First-principles data

crystal, system, method, remark, isotropic hyperfine parameter A_iso of ¹⁴N [MHz], dipolar hyperfine coupling T of ¹⁴N (A∥ = A_iso + 2T) [MHz]
aluminium nitride, "Y substitutional on Al next to a Zn substitutional on Al, charge 0, spin 1/2, about Cs symmetry, nucleus: N with 2 Al at 1.86 to 1.87 Å, 1 Zn at 2.07 Å and 1 Y at 2.17 Å, with the most spin", r2SCAN on HSE06 geometries, in a test radical the isotropic part was over 25% off the all-electron value, 36.5, 26.2